Calculated properties

Compound	Space group	Theory	Density [g/cm³]	Energy above competing phases [meV/atom]	Cohesive energy [eV/atom]
Sr2TeS	R-3m	r²SCAN+rVV10	4.37	42	4.59